compound & symmetry & system & method & remark & result \\
\hline
rock-salt TiN & Fm-3m & (110) surface, 7.5 Å film & WC & - & mean density of states in a window of roughly ±0.2 eV centred on EF 0.496 states/eV per atom \\
tetragonal Cu₂Rh & I4/mmm & - & GGA-PBE & - & mean density of states in a window of roughly ±0.2 eV centred on EF 1.077 states/eV per atom; mean Fermi speed 3.180 10⁵ m/s \\
SnAg₃ & - & (100)-oriented film, around 7 angstroms thick, outermost silver swapped out for copper & DFT-LDA & doubtful & mean density of states in a window of roughly ±0.2 eV centred on EF 0.385 states/eV per atom \\
hexagonal molybdenum phosphide & - & - & GGA-PBEsol & - & mean density of states in a window of roughly ±0.2 eV centred on EF 0.374 states/eV per atom; mean Fermi speed 6.441 10⁵ m/s \\